Computed values

α-LiBi, point defect Zn_Li, 12.5% Zn-doped
functional: vdW-DF-C09
remark: doubtful: differences from other cells or methods may come from unequal k-meshes, smearings or other settings
density of states within about 0.4 eV of the Fermi level: 0.358 states/eV per atom

La2Al3Si (P-6m2, #187), point defect C_i^{×}, 24-site supercell
functional: PBEsol
density of states within about 0.4 eV of the Fermi level: 0.460 states/eV per atom